When LiNbO3-type ZnGeO3 (space group No. 161) is calculated with rigid-ion Morse (force field), the V/N is 9.4 Å^3/atom.